DFT results

At the transition-state theory on rev-vdW-DF2//r2SCAN+rVV10 level, the reaction O-H* + Ru(chd)(CO)3 → O-Ru(CO)3(chd·H)* (Ru(chd)(CO)3 = tricarbonyl(1,3-cyclohexadiene)ruthenium) on amorphous WO3 slab with a surface OH density of 4.1 per nm², modeling the native oxide on tungsten (1.46 nm² cell, gas at 10 Pa) (remark: this method missed its lab check on sticking probabilities; a higher saddle may lie on the way; one patch of a glass that a learned potential made; the product can fall back, so it assumes a further step that takes 1 s) shows a log10 of the net rate per site in s⁻¹, ignoring competing reactions (150 °C) of -8.4, a log10 of the net rate per site in s⁻¹, ignoring competing reactions (250 °C) of -9.7, a log10 of the net rate per site in s⁻¹, ignoring competing reactions (350 °C) of -10.5 and a log10 of the net rate per site in s⁻¹, ignoring competing reactions (450 °C) of -11.1. At the transition-state theory on ωB97M-V//r2SCAN+rVV10 level, the reaction MoOCl4 → MoOCl3* + Cl* on amorphous SiO2 slab terminated by 4.1 F per nm² (1.45 nm² cell, gas at 10 Pa) (remark: r2SCAN+rVV10 missed its lab check on sticking probabilities; one patch of a glass that a learned potential made; the slab has a lower form; with estimated vibrations) shows a log10 of the net rate per site in s⁻¹, ignoring competing reactions (150 °C) of -24.7, a log10 of the net rate per site in s⁻¹, ignoring competing reactions (250 °C) of -20.2, a log10 of the net rate per site in s⁻¹, ignoring competing reactions (350 °C) of -17.1 and a log10 of the net rate per site in s⁻¹, ignoring competing reactions (450 °C) of -14.8. At the transition-state theory on r2SCAN+rVV10 level, the reaction O-H* + MoO2(acac)2 → O-MoO2(acac)* + Hacac (MoO2(acac)2 = bis(acetylacetonato)dioxomolybdenum) at a full inhibitor layer of acetylacetone (enol) (bound by Hacac + OH* → C5H7O2* + H2O; 3.6 per nm²), less one molecule per cell, on amorphous Al2O3 with 7.2 OH/nm² (1.11 nm² cell, gas at 10 Pa) (remark: not checked against measurements; crowded by its periodic images; from a constrained structure, not a true saddle; one patch of a glass that a learned potential made; the inhibitors move aside, over an unknown barrier; the slab has a lower form; the top may be a constrained point on the way into the layer; with estimated vibrations) shows a log10 of the net rate per site in s⁻¹, ignoring competing reactions (150 °C) of -5.3, a log10 of the net rate per site in s⁻¹, ignoring competing reactions (250 °C) of -5.2 and a log10 of the net rate per site in s⁻¹, ignoring competing reactions (350 °C) of -5.1. According to transition-state theory on r2SCAN+rVV10, the reaction O-H* + Hf(OiPr)4 → O-Hf(OiPr)3* + iPrOH (Hf(OiPr)4 = tetraisopropoxohafnium) on O-covered TiN(111) (1 ML O in the sites the next N layer would occupy), 1/3 of the O carrying H (1.62 nm² cell, gas at 10 Pa) (remark: this method missed its lab check on sticking probabilities; a lower path may exist) has a log10 of the net rate per site in s⁻¹, ignoring competing reactions (150 °C) of 1.4, a log10 of the net rate per site in s⁻¹, ignoring competing reactions (250 °C) of 4.0, a log10 of the net rate per site in s⁻¹, ignoring competing reactions (350 °C) of 4.0 and a log10 of the net rate per site in s⁻¹, ignoring competing reactions (450 °C) of 4.0. At the transition-state theory on optB88-vdW//r2SCAN+rVV10 level, the reaction MoF6 → MoF5* + F* on bare (111) face of iridium (1.02 nm² cell, gas at 10 Pa) (remark: r2SCAN+rVV10 missed its lab check on sticking probabilities; a higher saddle may lie on the way; the adsorbed molecule has a nearly broken bond; the product can fall back, so it assumes a further step that takes 1 s; the product is barely a minimum; the saddle may be that of another motion) shows a log10 of the net rate per site in s⁻¹, ignoring competing reactions (150 °C) of -10.0, a log10 of the net rate per site in s⁻¹, ignoring competing reactions (250 °C) of -10.5, a log10 of the net rate per site in s⁻¹, ignoring competing reactions (350 °C) of -10.8 and a log10 of the net rate per site in s⁻¹, ignoring competing reactions (450 °C) of -11.0. At the transition-state theory on ωB97M-V//r2SCAN+rVV10 level, the reaction Ru(cymene)(chd·H)* + H2 → Ru(chd·H)(H2)* + cymene (with further changes of bonds) on Si(100)-(2×1), with one H on each dimer atom, carrying the product of Si-H* + Ru(cymene)(chd) → Si-Ru(cymene)(chd·H)* (1.18 nm² cell, gas at 10 Pa) (remark: not checked against measurements; a lower path may exist; other bonds change too; the precursor's own reaction is doubtful; with estimated vibrations) shows a log10 of the net rate per site in s⁻¹, ignoring competing reactions (150 °C) of -11.9, a log10 of the net rate per site in s⁻¹, ignoring competing reactions (250 °C) of -8.8, a log10 of the net rate per site in s⁻¹, ignoring competing reactions (350 °C) of -6.8 and a log10 of the net rate per site in s⁻¹, ignoring competing reactions (450 °C) of -5.2. According to transition-state theory on optB88-vdW//r2SCAN+rVV10, the reaction Mo(CO)2(NO)* + H2 → MoH(CO)2(NO)* + H* (with that H on an atom that held the fragment) on β-Si3N4(0001) with 6.0 OH and 6.0 NH per nm², carrying the product of O-H* + Mo(MeCp)(CO)2(NO) → O-Mo(CO)2(NO)* + MeCpH (1.50 nm² cell, gas at 10 Pa) (remark: not checked against measurements; the precursor's own reaction is doubtful; the product can fall back, so it assumes a further step that takes 1 s; the slab has a lower form; with estimated vibrations) has a log10 of the net rate per site in s⁻¹, ignoring competing reactions (150 °C) of -19.5, a log10 of the net rate per site in s⁻¹, ignoring competing reactions (250 °C) of -17.7, a log10 of the net rate per site in s⁻¹, ignoring competing reactions (350 °C) of -16.5 and a log10 of the net rate per site in s⁻¹, ignoring competing reactions (450 °C) of -15.7. At the transition-state theory on optB88-vdW//r2SCAN+rVV10 level, the reaction O-H* + MoO2Cl2 → O-MoO2Cl* + HCl at a full inhibitor layer of (dimethylamino)trimethylsilane (bound by SiMe3(NMe2) + H* → SiC3H9* + C2H7N; 2.3 per nm²) on hydroxylated rutile SnO2(110), with 4.7 terminal OH and 4.7 bridging OH per nm² (1.29 nm² cell, gas at 10 Pa) (remark: not checked against measurements; from a constrained structure, not a true saddle; sensitive to the slab's thickness; the products lie above the transition state; with estimated vibrations) shows a log10 of the net rate per site in s⁻¹, ignoring competing reactions (250 °C) of -6.4, a log10 of the net rate per site in s⁻¹, ignoring competing reactions (400 °C) of -4.4 and a log10 of the net rate per site in s⁻¹, ignoring competing reactions (550 °C) of -3.2. At the transition-state theory on HSE06-D3(BJ)//r2SCAN+rVV10 level, the reaction [C5H7O2]* + HfCl4 → Cl* + [C5H7O2]HfCl3* at a full inhibitor layer of acetylacetone (enol) (bound by Hacac + OH* → C5H7O2* + H2O; 2.8 per nm²), less one molecule per cell, on Cu2O(100) slab with 5.6 bridge-bonded OH per nm² (native Cu oxide model) (1.43 nm² cell, gas at 10 Pa) (remark: not checked against measurements; from a constrained structure, not a true saddle; in the adsorbed product the ligand only bridges to the surface; no saddle was found; the product can fall back, so it assumes a further step that takes 1 s; with estimated vibrations) shows a log10 of the net rate per site in s⁻¹, ignoring competing reactions (150 °C) of -6.9, a log10 of the net rate per site in s⁻¹, ignoring competing reactions (250 °C) of -5.6 and a log10 of the net rate per site in s⁻¹, ignoring competing reactions (350 °C) of -4.7. At the transition-state theory on r2SCAN+rVV10 level, the reaction O-H* + CoCp(CO)2 → O-Co(CO)2* + CpH (CoCp(CO)2 = dicarbonyl(cyclopentadienyl)cobalt) on amorphous HfO2 with 6.7 OH/nm² (1.19 nm² cell, gas at 10 Pa) (remark: this method missed its lab check on sticking probabilities; one patch of a glass that a learned potential made; other bonds change too; the saddle may be that of another motion; with estimated vibrations) shows a log10 of the net rate per site in s⁻¹, ignoring competing reactions (150 °C) of -13.2, a log10 of the net rate per site in s⁻¹, ignoring competing reactions (250 °C) of -10.8, a log10 of the net rate per site in s⁻¹, ignoring competing reactions (350 °C) of -9.2 and a log10 of the net rate per site in s⁻¹, ignoring competing reactions (450 °C) of -8.0. According to transition-state theory on optB88-vdW//r2SCAN+rVV10, the reaction [C6H6N]* + Ru(EtCp)2 → EtCp* + [C6H6N]Ru(EtCp) (Ru(EtCp)2 = bis(ethylcyclopentadienyl)ruthenium) at a full inhibitor layer of aniline (bound by aniline + OH* → C6H6N* + H2O; 3.3 per nm²), less one molecule per cell, on hydroxylated hexagonal La2O3(0001), with 10.0 OH per nm² (1.20 nm² cell, gas at 10 Pa) (remark: not checked against measurements; from a constrained structure, not a true saddle; the constraint may raise the top; the slab has a lower form; the surface has many forms, and lower ones may exist; the true top may be higher; with estimated vibrations) has a log10 of the net rate per site in s⁻¹, ignoring competing reactions (150 °C) of -37.7, a log10 of the net rate per site in s⁻¹, ignoring competing reactions (250 °C) of -30.8 and a log10 of the net rate per site in s⁻¹, ignoring competing reactions (350 °C) of -26.1. According to transition-state theory on r2SCAN+rVV10, the reaction O-H* + Mo(MeCp)(CO)2(NO) → O-Mo(CO)2(NO)* + MeCpH (Mo(MeCp)(CO)2(NO) = dicarbonyl(methylcyclopentadienyl)(nitrosyl)molybdenum) on OH-terminated a-MoO3 (4.1 OH/nm²) as a model for molybdenum native oxide (1.46 nm² cell, gas at 10 Pa) (remark: this method missed its lab check on sticking probabilities; a higher saddle may lie on the way; a lower path may exist; a spin crossing wasn't calculated; a structure isn't fully relaxed; one patch of a glass that a learned potential made; with estimated vibrations) has a log10 of the net rate per site in s⁻¹, ignoring competing reactions (150 °C) of -4.2, a log10 of the net rate per site in s⁻¹, ignoring competing reactions (250 °C) of -3.9, a log10 of the net rate per site in s⁻¹, ignoring competing reactions (350 °C) of -3.7 and a log10 of the net rate per site in s⁻¹, ignoring competing reactions (450 °C) of -3.5. At the transition-state theory on rev-vdW-DF2//r2SCAN+rVV10 level, the reaction Ru(EtCp)2 → C14H17Ru* + H* (by C-H scission, on the surface's metal atoms; Ru(EtCp)2 = bis(ethylcyclopentadienyl)ruthenium) at a full inhibitor layer of aniline (bound by aniline → C6H6N* + ½ H2; 4.0 per nm²) on Ru(0001) with a (2×2) overlayer of 0.25 ML O in hcp hollow sites (1.76 nm² cell, gas at 10 Pa) (remark: not checked against measurements; assumes that the H is carried off; with estimated vibrations) shows a log10 of the net rate per site in s⁻¹, ignoring competing reactions (150 °C) of -17.7, a log10 of the net rate per site in s⁻¹, ignoring competing reactions (250 °C) of -14.4 and a log10 of the net rate per site in s⁻¹, ignoring competing reactions (350 °C) of -12.1. According to transition-state theory on optB88-vdW//r2SCAN+rVV10, the reaction Hf(NMe2)4 → C8H23HfN4* + H* (by C-H scission; Hf(NMe2)4 = tetrakis(dimethylamido)hafnium) at a full inhibitor layer of aniline (bound by aniline → C6H6N* + H*; 2.7 per nm²), less one molecule per cell, on bare NiSi(010), in the setting Pnma, whose b is the shortest axis (1.13 nm² cell, gas at 10 Pa) (remark: not checked against measurements; an unconfirmed saddle; assumes that the H is carried off; the slab has a lower form; with estimated vibrations) has a log10 of the net rate per site in s⁻¹, ignoring competing reactions (150 °C) of -9.8, a log10 of the net rate per site in s⁻¹, ignoring competing reactions (250 °C) of -9.3 and a log10 of the net rate per site in s⁻¹, ignoring competing reactions (350 °C) of -9.1. According to transition-state theory on optB88-vdW//r2SCAN+rVV10, the reaction HfCl4 → HfCl4* (between the inhibitors) at a full inhibitor layer of phenylphosphonic acid (bound by PhPO3H2 → PC6H6O3* + ½ H2; 4.7 per nm²), less one molecule per cell, on bare (111) face of copper (1.48 nm² cell, gas at 10 Pa) (remark: not checked against measurements; from a constrained structure, not a true saddle; the inhibitors move aside, over an unknown barrier; the top may be a constrained point on the way into the layer; with estimated vibrations) has a log10 of the net rate per site in s⁻¹, ignoring competing reactions (150 °C) of 2.0, a log10 of the net rate per site in s⁻¹, ignoring competing reactions (250 °C) of 1.5 and a log10 of the net rate per site in s⁻¹, ignoring competing reactions (350 °C) of 1.2. At the transition-state theory on rev-vdW-DF2//r2SCAN+rVV10 level, the reaction Ru(EtCp)2 → C14H17Ru* + H* (by C-H scission; Ru(EtCp)2 = bis(ethylcyclopentadienyl)ruthenium) at a full inhibitor layer of (dimethylamino)trimethylsilane (bound by SiMe3(NMe2) + H* → SiC3H9* + C2H7N; 2.5 per nm²) on disordered RuO2 on Ru(0001) with an OH density of 3.8 nm⁻² (ruthenium native-oxide model) (1.57 nm² cell, gas at 10 Pa) (remark: not checked against measurements; a product has no bond to the surface, and might desorb; from a constrained structure, not a true saddle; its electronic state is in doubt; one patch of a glass that a learned potential made; the product can fall back, so it assumes a further step that takes 1 s; with estimated vibrations) shows a log10 of the net rate per site in s⁻¹, ignoring competing reactions (150 °C) of -33.9, a log10 of the net rate per site in s⁻¹, ignoring competing reactions (250 °C) of -30.2 and a log10 of the net rate per site in s⁻¹, ignoring competing reactions (350 °C) of -27.7.